Simulation summary

tetragonal Au₂InSn₃ in P4̄m2, tetragonal by DFT-PBEsol => resistivity times mean free path, ρλ (along c) 12.66 10⁻¹⁶ Ω m²
CaSc2Pt3 in P4/mmm by DFT-PBEsol => resistivity times mean free path, ρλ (along c) 9.993 10⁻¹⁶ Ω m²
tetragonal InSc in P4/mmm, tetragonal by WC => resistivity times mean free path, ρλ (along c) 13.62 10⁻¹⁶ Ω m²
tetragonal MgZnGaAl₂ in I4mm, tetragonal by DFT-PBEsol => resistivity times mean free path, ρλ (along c) 29.16 10⁻¹⁶ Ω m²
tetragonal SrMgZnAl₂ in I4̄m2, tetragonal, cell parameters taken from SrMgZnGa₂ by DFT-r2SCAN => resistivity times mean free path, ρλ (along c) 11.28 10⁻¹⁶ Ω m²
Sc2PtAg in P4/mmm by DFT-r2SCAN => resistivity times mean free path, ρλ (along c) 8.804 10⁻¹⁶ Ω m²
tetragonal Au₂AgSb₂Sn in P4̄m2, tetragonal by DFT-r2SCAN => resistivity times mean free path, ρλ (along c) 15.51 10⁻¹⁶ Ω m²
Ca2YS3 in P-3m1 by DFT-r2SCAN => resistivity times mean free path, ρλ (along c) 127.2 10⁻¹⁶ Ω m²
hexagonal ScTi₅ in P6̄2m, hexagonal, cell parameters taken from ScHf₅ by DFT-PBEsol => resistivity times mean free path, ρλ (along c) 20.02 10⁻¹⁶ Ω m²
tetragonal LaAu₂Si₂ in I4/mmm, tetragonal by DFT-PBEsol => resistivity times mean free path, ρλ (along c) 21.37 10⁻¹⁶ Ω m²
tetragonal VSiSb in P4/nmm, tetragonal, cell parameters taken from NbSiSb by DFT-r2SCAN => resistivity times mean free path, ρλ (along c) 74.20 10⁻¹⁶ Ω m²
CaAu5 in P6/mmm by DFT-r2SCAN => resistivity times mean free path, ρλ (along c) 8.122 10⁻¹⁶ Ω m²
tetragonal AgVGe in P4/nmm, tetragonal, cell parameters taken from MgVGe by DFT-PBEsol => resistivity times mean free path, ρλ (along c) 17.58 10⁻¹⁶ Ω m²
hexagonal SrZnAg in P6̄m2, hexagonal by DFT-r2SCAN (remark: doubtful) => resistivity times mean free path, ρλ (along c) 17.92 10⁻¹⁶ Ω m²
trigonal Sc₃Sb₂S in P3̄m1, trigonal by DFT-r2SCAN => resistivity times mean free path, ρλ (along c) 53.92 10⁻¹⁶ Ω m²
tetragonal LaSc₂Si₃ in P4/mmm, tetragonal, cell parameters taken from LaSc₂Al₃ by DFT-PBEsol => resistivity times mean free path, ρλ (along c) 18.55 10⁻¹⁶ Ω m²
tetragonal TiCuZn in P4mm, tetragonal by DFT-r2SCAN => resistivity times mean free path, ρλ (along c) 12.21 10⁻¹⁶ Ω m²
trigonal Co₂SnGe₂ in P3̄m1, trigonal, cell parameters taken from Co₂GaGe₂ by DFT-PBEsol => resistivity times mean free path, ρλ (along c) 18.24 10⁻¹⁶ Ω m²
rhombohedral La₂NCl in R3̄m, rhombohedral by DFT-PBEsol (remark: doubtful: two programs disagree under PBEsol) => resistivity times mean free path, ρλ (along c) 154.5 10⁻¹⁶ Ω m²
TiHf4 in R-3m, on the lattice of TiTa4 by DFT-r2SCAN => resistivity times mean free path, ρλ (along c) 5.717 10⁻¹⁶ Ω m²
tetragonal TiPtRhZn in I4̄m2, tetragonal, cell parameters taken from TiPtNiZn by DFT-r2SCAN => resistivity times mean free path, ρλ (along c) 5.474 10⁻¹⁶ Ω m²
tetragonal SrIrSn in P4/nmm, tetragonal by DFT-r2SCAN => resistivity times mean free path, ρλ (along c) 27.44 10⁻¹⁶ Ω m²
LaSi2Al2 in I4/mmm, on the lattice of LaGa2Al2 by DFT-r2SCAN => resistivity times mean free path, ρλ (along c) 9.819 10⁻¹⁶ Ω m²
trigonal Pt₃Ag₂ in P3̄m1, trigonal by DFT-r2SCAN => resistivity times mean free path, ρλ (along c) 14.34 10⁻¹⁶ Ω m²
tetragonal Hf₄RhCu in P4/mmm, tetragonal by DFT-r2SCAN => resistivity times mean free path, ρλ (along c) 28.83 10⁻¹⁶ Ω m²
hexagonal ordered Ba₀.₅Sr₀.₅ in P6₃/mmc, hexagonal by DFT-PBEsol => resistivity times mean free path, ρλ (along c) 28.65 10⁻¹⁶ Ω m²
tetragonal Cu₃Al₂ in I4/mmm, tetragonal, cell parameters taken from Pd₃Al₂ by DFT-PBEsol => resistivity times mean free path, ρλ (along c) 11.84 10⁻¹⁶ Ω m²
tetragonal ZnNiP in I4/mmm, tetragonal, cell parameters taken from MgNiP by DFT-r2SCAN => resistivity times mean free path, ρλ (along c) 25.47 10⁻¹⁶ Ω m²
Ru2Ir in P63/mmc by DFT-PBEsol => resistivity times mean free path, ρλ (along c) 4.886 10⁻¹⁶ Ω m²
TiZn3 in P4/mmm by DFT-r2SCAN => resistivity times mean free path, ρλ (along c) 11.75 10⁻¹⁶ Ω m²
trigonal AgZr in P3̄m1, trigonal by DFT-r2SCAN => resistivity times mean free path, ρλ (along c) 25.43 10⁻¹⁶ Ω m²
tetragonal BaSrLi in I4mm, tetragonal by DFT-r2SCAN => resistivity times mean free path, ρλ (along c) 20.87 10⁻¹⁶ Ω m²